DFT results

gas-phase reaction SnMe3(acac) → SnMe2(acac) + Me, acac: acetylacetonato by a collision-limit estimate on r²SCAN-D4//PBE0-D3(BJ) (remark: not checked against measurements) → upper bound on log10(k∞/s⁻¹) at 200 °C -9.1, upper bound on log10(k∞/s⁻¹) at 300 °C -4.3, upper bound on log10(k∞/s⁻¹) at 400 °C -0.9
niobium disilicide [P6422, No. 181], (10-12) face, outer planes as cut: Si/NbSi/Nb/NbSi at depths of 0.0/0.4/0.8/1.3 Å by RPBE//rev-vdW-DF2 (remark: not checked against measurements) → E_surf (at mid-range chemical potentials) 2.3 J/m^2
aluminum [Fm-3m, No. 225], in compression along [110], other stresses relaxed by r²SCAN (remark: not checked against measurements; in r2SCAN an instability sets in before the peak; the crystal gives way abruptly) → ideal compressive strength σc (first local maximum in true stress) 125.5 GPa, compressive engineering strain at peak stress 25 %
the product complex of the gas-phase reaction Si(CH3)3(OCH3) + HOSiH2OSiH2OH → Si(CH3)3(OSiH2OSiH2OH) + CH3OH, singlet; second reactant: a molecular model of a pair of neighbouring silanols; surface modeled: silica by ωB97X-D3(BJ) → entropy with respect to the infinitely separated reactants (298 K, 1 bar) -183.1 J/(mol K), overall charge on the first reactant's atoms by Hirshfeld (stockholder) partitioning 0.15 e